When the (11-20) facet of hexagonal AsCsZn (P-6m2) (10.6 Å thin film) is calculated with vdW-DF3-opt1, the conduction band minimum below the vacuum level is 2.51 eV.

When the (100) facet of orthorhombic MgS2SeZn2 (Imm2) (5.8 Å thin film) is calculated with HSE, the conduction band minimum below the vacuum level is 3.11 eV.

We ran PBEsol+D3(BJ) on the (010) facet of orthorhombic Ag2GeK2Se4 (Fddd) (13.7 Å thin film) and found that its conduction band minimum below the vacuum level is 3.76 eV.

We ran GGA-PBEsol on the (010) facet of monoclinic Cs2S4SrZn2 (C2/m) (4.1 Å thin film) and found that its conduction band minimum below the vacuum level is 1.99 eV.

When the (001) surface of CdZrF6 (Fm-3m) (8.4 Å film) is calculated with r²SCAN, the conduction band minimum below the vacuum level is 3.93 eV.

We ran HSE on the (100) surface of CsRbCaCl4 (I4mm) (13.3 Å film) and found that its conduction band minimum below the vacuum level is 1.15 eV.

When an isolated sheet of monoclinic PtSe8Sn2Zr (C2) (1 monolayer) is calculated with DFT-LDA, the conduction band minimum below the vacuum level is 5.36 eV.

We ran HSE on the (110) facet of orthorhombic BrClPb (Pnma) (3.9 Å thin film) and found that its conduction band minimum below the vacuum level is 3.44 eV.

When the (100) facet of tetragonal Ag2MgS4Si (I-42m) (13.7 Å thin film) is calculated with HSEsol, the conduction band minimum below the vacuum level is 4.80 eV.

When an isolated sheet of monoclinic HSe2Y (P2_1/m) (1 monolayer) is calculated with r²SCAN+rVV10, the conduction band minimum below the vacuum level is 4.06 eV.

When the (100) facet of tetragonal In3NSb2 (I-4m2) (6.3 Å thin film) is calculated with HISS+SOC (remark: doubtful: the k-points may have missed a band edge, or a crossing of bands), the conduction band minimum below the vacuum level is 4.42 eV.

When an isolated sheet of monoclinic Hf2S3Se (P2_1/m) (3-layer slab) is calculated with rVV10, the conduction band minimum below the vacuum level is 5.26 eV.

We ran rVV10 on an isolated sheet of rhombohedral Bi2SSe2 (R3m) (3-layer slab) (remark: doubtful) and found that its conduction band minimum below the vacuum level is 6.17 eV.

We ran AM05 on the (11-20) facet of trigonal BGaN2 (P3m1) (7.2 Å thin film) and found that its conduction band minimum below the vacuum level is 2.96 eV.

When the (11-20) facet of rhombohedral zinc(II) selenide (ZnSe) (R3m) (10.0 Å thin film) is calculated with GGA-PBEsol, the conduction band minimum below the vacuum level is 3.82 eV. Measurements on ZnSe (F-43m) find an electron affinity of 4.09 eV (approximate value).

We ran HSE on an isolated sheet of triclinic molybdenum(VI) nitride trichloride (MoNCl3) (P-1) (2-layer slab) and found that its conduction band minimum below the vacuum level is 5.81 eV.